Calculated properties

Q: What does PBEsol give for B2 LaHg (+3% equibiaxial strain in (001), other strain components zero) (remark: without LO-TO splitting)?
A: The top optical phonon is 66 cm⁻¹.